Relaxed structures from a DFT study of In on B's site at the P core of the 30° Shockley partial in BP (F-43m)

They can include metastable forms and reference structures, such as a clean host or a free molecule. Learned potentials proposed many of the starting structures, and made any amorphous part.

The defect in the dipole's cell (B287InP288, charge +2), relaxed in r2SCAN:
576
Lattice="17.1489 -15.7539 0.7958 16.2748 15.7539 -0.6512 0 0 12.8304" pbc="T T T"
P 10.004 7.545 -0.248
B 11.877 8.191 -0.156
B 22.996 8.185 -0.198
B 13.853 2.941 -0.058
P 13.777 4.91 -0.103
P 19.337 4.911 -0.083
B 15.628 5.562 -0.082
B 21.175 5.571 -0.126
P 15.608 7.527 -0.097
P 21.156 7.524 -0.137
B 17.46 8.174 -0.094
P 17.463 10.137 -0.073
P 11.892 10.169 -0.138
B 13.766 10.808 -0.081
B 19.31 10.782 -0.093
P 17.551 2.29 -0.011
B 19.384 2.95 -0.037
P 19.329 12.741 -0.043
P 13.813 12.776 -0.016
B 15.684 13.43 0.004
P 10.349 -0.419 0.137
P 15.798 -0.334 0.091
B 12.134 0.306 0.081
B 17.627 0.324 0.07
B 10.383 -2.379 0.233
B 21.471 -2.277 0.215
B 8.578 -5.032 0.378
B 25.287 -4.855 0.446
P 8.582 -3.12 0.373
P 25.292 -2.855 0.406
P 6.719 -5.633 0.466
B 4.888 -2.374 0.556
B 27.208 -2.25 0.725
P 4.918 -0.396 0.672
B 3.149 0.327 0.766
P 32.959 -0.336 0.918
P 3.29 2.316 0.907
B 31.143 0.336 0.967
B 5.149 2.964 0.952
P 27.364 -0.283 1.089
P 5.284 4.937 1.089
P 9.302 2.142 1.189
B 27.599 3.021 1.229
B 7.162 5.63 1.217
P 27.62 4.963 1.26
B 9.069 8.23 1.319
P 25.769 2.393 1.413
P 10.966 4.911 1.422
B 23.937 5.606 1.374
P 23.924 7.546 1.38
B 11.067 2.933 1.466
B 22.146 2.967 1.506
P 16.562 4.908 1.532
P 22.107 4.925 1.466
B 12.829 5.565 1.483
B 18.407 5.56 1.521
P 12.817 7.541 1.464
P 18.386 7.521 1.507
B 14.679 8.184 1.502
B 20.231 8.171 1.478
P 20.228 10.126 1.494
P 14.689 10.154 1.525
B 16.548 10.8 1.54
P 7.657 -0.535 1.579
B 20.409 0.334 1.645
P 14.775 2.286 1.584
P 20.321 2.298 1.567
B 16.615 2.943 1.582
P 16.588 12.767 1.599
B 18.443 13.421 1.589
B 16.81 -12.771 1.739
P 13.033 -0.348 1.718
P 18.579 -0.328 1.677
P 24.076 -0.274 1.668
B 9.405 0.239 1.692
B 14.863 0.321 1.686
P 14.96 -13.434 1.755
P 16.862 -10.805 1.805
B 18.721 -10.151 1.819
P 18.742 -8.183 1.847
B 15.037 -7.532 1.845
P 15.023 -5.571 1.836
B 16.868 -4.914 1.825
P 16.826 -2.95 1.78
B 13.118 -2.312 1.794
B 18.669 -2.293 1.777
B 13.186 -10.143 1.854
P 13.193 -8.188 1.874
B 20.604 -7.529 1.886
P 20.6 -5.558 1.871
B 11.324 -4.948 1.89
B 22.46 -4.892 1.929
P 11.295 -2.992 1.851
P 22.43 -2.922 1.865
B 24.283 -2.23 1.923
P 24.333 -8.157 1.999
B 9.5 -7.567 1.969
P 9.491 -5.625 1.976
B 7.644 -2.434 1.961
B 25.762 0.535 1.991
P 26.232 -5.537 2.093
B 5.798 -4.986 2.091
P 5.804 -3.043 2.121
B 28.117 -4.914 2.249
B 5.934 0.225 2.239
P 28.154 -2.943 2.319
B 30.053 -2.311 2.389
P 2.256 -0.343 2.365
B 0.439 0.333 2.413
P 5.85 2.15 2.534
P 30.24 -0.333 2.555
B 28.459 0.338 2.639
P 28.511 2.331 2.78
P 8.129 5.181 2.883
B 26.701 5.613 2.884
B 24.842 3.113 2.979
P 24.842 5.013 2.973
B 10.04 5.621 2.992
P 10.036 7.589 2.963
B 23.003 8.179 3.01
P 23.059 2.333 3.115
In 8.063 2.813 3.059
P 13.77 4.908 3.107
P 19.341 4.91 3.124
B 15.624 5.56 3.127
B 21.181 5.569 3.081
P 15.607 7.527 3.111
P 21.159 7.524 3.07
B 11.894 8.221 3.054
B 17.461 8.176 3.114
P 17.467 10.141 3.134
P 11.901 10.188 3.073
B 13.77 10.819 3.13
B 19.319 10.789 3.116
B 23.094 0.355 3.22
P 11.977 2.27 3.154
P 17.556 2.29 3.196
B 13.824 2.939 3.167
B 19.39 2.948 3.169
P 13.811 12.783 3.198
P 19.35 12.751 3.167
B 15.679 13.434 3.218
P 17.71 -13.436 3.337
P 15.812 -0.333 3.295
P 21.306 -0.314 3.284
B 12.079 0.306 3.312
B 17.644 0.325 3.274
B 14.068 -12.763 3.383
B 19.576 -12.775 3.354
P 14.101 -10.801 3.44
P 19.639 -10.807 3.424
B 15.948 -10.148 3.42
P 15.962 -8.184 3.444
B 17.813 -7.531 3.448
P 17.803 -5.565 3.437
B 14.094 -4.923 3.44
P 14.055 -2.962 3.399
P 19.614 -2.946 3.405
B 15.889 -2.298 3.373
B 21.459 -2.276 3.426
P 10.247 -0.386 3.387
B 21.511 -10.157 3.481
P 10.428 -8.203 3.549
P 21.539 -8.18 3.506
B 12.269 -7.542 3.489
P 12.257 -5.589 3.482
B 19.655 -4.911 3.458
B 10.358 -2.34 3.457
B 23.408 -7.52 3.599
P 23.417 -5.536 3.568
B 8.554 -4.963 3.591
P 8.54 -3 3.588
P 25.305 -2.869 3.608
P 6.717 -5.627 3.675
B 25.293 -4.864 3.655
B 4.93 -2.369 3.78
B 27.233 -2.263 3.916
P 5.054 -0.399 3.885
B 25.797 0.531 3.878
B 3.228 0.319 3.967
P 27.476 -0.298 4.191
P 32.937 -0.334 4.15
B 31.116 0.336 4.202
P 3.314 2.306 4.182
B 5.184 2.934 4.231
P 5.296 4.925 4.292
B 27.613 3.027 4.407
P 25.792 2.388 4.48
P 27.625 4.966 4.459
B 7.166 5.627 4.486
B 9.069 8.228 4.537
P 10.964 4.903 4.643
B 23.936 5.607 4.607
P 23.924 7.547 4.604
B 22.142 2.968 4.724
P 16.563 4.908 4.739
P 22.105 4.926 4.682
B 12.828 5.561 4.693
B 18.408 5.56 4.727
P 12.817 7.539 4.672
P 18.386 7.521 4.714
B 14.679 8.182 4.711
B 20.231 8.17 4.686
P 20.228 10.124 4.704
P 14.691 10.152 4.732
B 16.551 10.8 4.747
P 24.181 -0.269 4.766
P 14.778 2.287 4.794
P 20.318 2.298 4.783
B 11.085 2.916 4.766
B 16.617 2.944 4.788
P 16.591 12.766 4.804
B 18.447 13.421 4.793
P 13.052 -0.347 4.911
P 18.569 -0.328 4.901
B 14.874 0.321 4.883
B 20.392 0.333 4.875
P 9.324 2.108 4.935
P 14.954 -13.433 4.971
B 16.807 -12.77 4.958
P 16.861 -10.805 5.016
B 18.721 -10.15 5.031
P 15.023 -5.571 5.045
B 16.867 -4.915 5.034
P 16.824 -2.951 4.989
B 13.122 -2.312 4.997
B 18.666 -2.293 4.988
B 13.189 -10.141 5.059
P 13.194 -8.187 5.082
P 18.743 -8.182 5.056
B 15.037 -7.532 5.053
B 20.606 -7.528 5.097
P 20.603 -5.555 5.08
B 11.326 -4.948 5.091
B 22.465 -4.887 5.139
P 11.298 -2.991 5.055
P 22.441 -2.913 5.069
B 24.307 -2.223 5.114
B 9.348 0.192 5.072
B 9.5 -7.568 5.165
P 9.493 -5.626 5.163
P 24.333 -8.16 5.264
P 26.23 -5.536 5.309
B 5.795 -4.993 5.307
B 7.628 -2.438 5.267
P 5.799 -3.053 5.354
B 28.111 -4.909 5.464
P 28.144 -2.934 5.538
B 5.923 0.306 5.536
B 30.037 -2.305 5.604
P 2.283 -0.346 5.556
B 0.466 0.334 5.607
P 7.626 -0.55 5.683
P 30.155 -0.322 5.792
P 6.191 2.264 5.836
B 28.309 0.36 5.877
P 28.465 2.337 5.993
P 8.139 4.878 6.116
B 26.706 5.603 6.089
B 8.155 2.865 6.239
B 24.904 2.961 6.178
P 24.873 4.932 6.176
B 10.01 5.556 6.208
P 10.006 7.546 6.17
B 22.997 8.184 6.218
P 23.085 2.313 6.315
P 13.779 4.911 6.319
P 19.337 4.911 6.332
B 15.63 5.563 6.335
B 21.175 5.57 6.289
P 15.61 7.529 6.32
P 21.156 7.524 6.278
B 11.878 8.192 6.261
B 17.462 8.177 6.323
P 17.467 10.141 6.343
P 11.893 10.169 6.278
B 13.766 10.808 6.334
B 19.317 10.789 6.324
B 23.228 0.359 6.401
P 12.035 2.277 6.388
P 17.551 2.29 6.406
B 13.86 2.943 6.394
B 19.384 2.95 6.378
P 13.813 12.776 6.4
P 19.34 12.752 6.376
B 15.683 13.43 6.421
P 15.798 -0.334 6.508
P 21.378 -0.316 6.471
B 12.15 0.302 6.512
B 17.627 0.324 6.486
P 17.709 -13.436 6.552
B 14.045 -12.77 6.594
B 19.564 -12.775 6.578
P 14.093 -10.805 6.648
P 19.643 -10.808 6.634
B 15.944 -10.151 6.629
P 17.804 -5.565 6.645
B 14.09 -4.924 6.649
P 14.05 -2.961 6.608
P 19.62 -2.942 6.61
B 15.885 -2.299 6.582
B 21.471 -2.277 6.631
P 10.372 -0.425 6.613
B 21.521 -10.166 6.69
P 15.96 -8.186 6.652
P 21.542 -8.182 6.715
B 12.266 -7.544 6.697
B 17.813 -7.531 6.656
P 12.252 -5.589 6.691
B 19.658 -4.909 6.665
B 10.387 -2.38 6.685
P 10.423 -8.202 6.756
B 23.404 -7.502 6.824
P 23.412 -5.526 6.785
B 8.581 -5.035 6.796
P 8.585 -3.125 6.796
P 25.292 -2.856 6.824
P 6.721 -5.635 6.883
B 25.287 -4.856 6.868
B 4.905 -2.351 6.984
B 27.207 -2.251 7.142
P 4.959 -0.354 7.109
B 3.173 0.332 7.193
P 32.958 -0.337 7.337
B 31.142 0.336 7.384
P 3.353 2.31 7.366
B 5.26 2.951 7.434
P 27.363 -0.284 7.505
P 5.304 4.923 7.508
B 27.597 3.022 7.643
P 27.619 4.963 7.675
B 7.188 5.555 7.669
B 9.068 8.217 7.74
P 25.767 2.393 7.827
P 10.967 4.903 7.846
B 23.938 5.605 7.789
P 23.925 7.544 7.795
P 9.148 2.241 7.898
B 11.016 2.929 7.922
B 22.147 2.966 7.92
P 16.566 4.908 7.949
P 22.108 4.925 7.88
B 12.829 5.563 7.901
B 18.409 5.561 7.936
P 12.814 7.536 7.88
P 18.388 7.522 7.923
B 14.677 8.183 7.919
B 20.233 8.172 7.894
P 20.231 10.127 7.91
P 14.687 10.152 7.94
P 7.675 -0.55 8.02
P 14.79 2.287 8.013
P 20.323 2.298 7.981
B 16.625 2.944 8.004
B 16.548 10.8 7.955
P 16.588 12.767 8.014
B 18.443 13.423 8.004
P 13.043 -0.35 8.144
P 18.58 -0.328 8.092
P 24.076 -0.274 8.083
B 9.39 0.278 8.149
B 14.871 0.32 8.108
B 20.41 0.335 8.06
P 14.955 -13.433 8.174
B 16.804 -12.771 8.163
P 16.862 -10.805 8.223
B 18.722 -10.151 8.238
B 16.868 -4.914 8.24
P 16.827 -2.951 8.195
B 13.122 -2.315 8.214
B 18.67 -2.293 8.191
B 13.185 -10.144 8.269
P 13.193 -8.19 8.288
P 18.742 -8.182 8.264
B 15.036 -7.533 8.26
B 20.604 -7.531 8.305
P 15.024 -5.572 8.251
P 20.6 -5.558 8.288
B 11.328 -4.957 8.311
P 11.302 -3.005 8.28
P 22.429 -2.919 8.283
B 24.283 -2.229 8.34
P 24.35 -8.201 8.445
B 9.5 -7.57 8.385
P 9.494 -5.629 8.393
B 22.458 -4.887 8.352
B 7.65 -2.446 8.384
B 25.761 0.536 8.406
P 26.231 -5.546 8.512
B 5.799 -4.987 8.508
P 5.809 -3.042 8.54
B 28.113 -4.92 8.666
P 28.152 -2.947 8.735
B 6.023 0.293 8.686
B 30.05 -2.313 8.804
P 2.262 -0.343 8.779
B 0.443 0.332 8.827
P 30.237 -0.335 8.97
P 6.21 2.259 9.035
B 28.457 0.338 9.054
P 28.506 2.331 9.195
P 8.131 4.873 9.321
B 26.701 5.612 9.299
B 8.132 2.868 9.377
B 24.842 3.112 9.395
P 24.842 5.012 9.389
B 10.005 5.551 9.412
P 10.003 7.542 9.377
B 23.003 8.177 9.425
P 23.059 2.333 9.53
P 13.772 4.908 9.524
P 19.344 4.91 9.539
B 15.626 5.561 9.542
B 21.182 5.569 9.496
P 15.608 7.527 9.526
P 21.16 7.523 9.485
B 11.875 8.191 9.469
B 17.461 8.177 9.529
P 17.468 10.142 9.549
P 11.889 10.17 9.488
B 13.762 10.808 9.545
B 19.321 10.791 9.53
B 23.093 0.356 9.635
P 11.973 2.275 9.568
P 17.567 2.29 9.612
B 13.826 2.94 9.584
B 19.397 2.948 9.585
P 13.806 12.777 9.612
P 19.354 12.755 9.579
B 15.675 13.43 9.631
P 15.819 -0.335 9.712
P 21.305 -0.312 9.699
B 12.074 0.309 9.73
B 17.649 0.325 9.69
P 17.716 -13.437 9.751
B 14.06 -12.763 9.797
B 19.59 -12.775 9.77
P 19.646 -10.808 9.84
B 15.945 -10.147 9.834
P 14.06 -2.965 9.815
P 19.614 -2.945 9.82
B 15.893 -2.3 9.789
B 21.458 -2.272 9.841
P 10.238 -0.385 9.802
P 14.098 -10.801 9.855
B 21.522 -10.165 9.898
P 15.96 -8.183 9.859
P 21.543 -8.186 9.921
B 12.271 -7.548 9.905
B 17.811 -7.529 9.862
P 12.261 -5.599 9.898
P 17.802 -5.564 9.852
B 14.096 -4.926 9.856
B 19.654 -4.91 9.872
B 10.358 -2.344 9.876
P 10.429 -8.205 9.965
B 23.414 -7.532 10.015
P 23.418 -5.542 9.983
B 8.556 -4.969 10.008
P 8.542 -3.008 10.008
P 25.304 -2.871 10.024
P 6.718 -5.63 10.09
B 25.293 -4.866 10.07
B 4.934 -2.356 10.187
B 27.231 -2.265 10.331
P 5.069 -0.376 10.29
B 25.796 0.531 10.294
B 3.237 0.321 10.372
P 27.475 -0.299 10.606
P 32.934 -0.337 10.561
B 31.113 0.335 10.614
P 3.36 2.303 10.562
B 5.26 2.942 10.63
P 5.304 4.921 10.714
B 27.612 3.026 10.823
P 25.791 2.388 10.896
P 27.624 4.965 10.875
B 7.185 5.557 10.875
B 9.066 8.217 10.947
P 9.113 2.231 11.038
P 10.958 4.899 11.05
B 23.936 5.606 11.023
P 23.925 7.546 11.019
B 10.997 2.922 11.121
B 22.143 2.968 11.14
P 22.106 4.926 11.097
B 12.824 5.558 11.107
B 18.409 5.56 11.141
P 12.812 7.532 11.086
P 18.386 7.52 11.129
B 14.676 8.18 11.125
B 20.231 8.169 11.1
P 14.688 10.149 11.146
P 20.226 10.122 11.118
P 24.181 -0.268 11.18
P 14.791 2.287 11.198
P 20.32 2.298 11.2
B 16.625 2.943 11.198
P 16.566 4.908 11.153
B 16.548 10.798 11.161
P 16.589 12.764 11.216
B 18.444 13.419 11.203
P 13.052 -0.347 11.323
P 18.571 -0.329 11.317
B 14.876 0.32 11.296
B 20.393 0.334 11.292
P 14.949 -13.434 11.38
B 16.798 -12.769 11.362
P 16.859 -10.804 11.427
B 18.719 -10.147 11.44
B 16.867 -4.915 11.449
P 16.826 -2.951 11.406
B 13.123 -2.314 11.409
B 18.667 -2.293 11.403
B 9.277 0.27 11.404
B 13.188 -10.142 11.475
P 13.194 -8.189 11.498
P 18.741 -8.179 11.468
B 15.037 -7.532 11.469
B 20.604 -7.526 11.507
P 15.024 -5.572 11.461
P 20.602 -5.554 11.492
B 11.329 -4.957 11.502
B 22.464 -4.883 11.547
P 11.303 -3.003 11.461
P 22.44 -2.911 11.481
B 24.306 -2.222 11.528
P 24.348 -8.201 11.649
B 9.5 -7.57 11.581
P 9.494 -5.63 11.579
P 26.228 -5.543 11.72
B 5.794 -4.994 11.717
B 7.622 -2.436 11.678
P 5.795 -3.055 11.761
B 28.108 -4.915 11.878
P 28.143 -2.937 11.952
B 30.036 -2.308 12.019
P 2.276 -0.347 11.959
B 0.461 0.333 12.012
B 5.897 0.3 11.957
P 7.606 -0.54 12.078
P 30.155 -0.324 12.206
B 28.309 0.36 12.291
P 6.166 2.263 12.251
P 28.465 2.336 12.408
B 8.115 2.876 12.523
P 8.125 4.884 12.527
B 26.706 5.603 12.505
B 24.904 2.961 12.594
P 24.874 4.933 12.592
B 10.003 5.554 12.616
P 12.023 2.28 12.749
P 23.085 2.313 12.732
B 23.228 0.359 12.816
P 17.705 -13.435 12.941
B 19.555 -12.772 12.949
P 21.378 -0.316 12.887
B 14.045 -12.77 13.008
P 19.639 -10.805 13.039
B 15.943 -10.151 13.042
P 14.05 -2.961 13.022
P 19.62 -2.942 13.025
B 15.884 -2.299 12.997
P 14.093 -10.806 13.063
B 21.514 -10.158 13.098
P 15.96 -8.186 13.067
P 21.539 -8.178 13.123
B 12.266 -7.544 13.113
B 17.813 -7.531 13.07
P 12.252 -5.589 13.105
P 17.804 -5.564 13.06
B 14.09 -4.924 13.064
B 19.658 -4.909 13.079
P 10.423 -8.202 13.172
B 23.404 -7.503 13.206
P 23.412 -5.526 13.181
